- NaGe3P3 (Pmc21), temperature: 300, bands: hse06, carriers: holes, doping: 19: phonons at Γ and the response to a field (r2SCAN+rVV10) εs (AMSET input) 10.9, effective polar optical phonon energy ħω_po 25 meV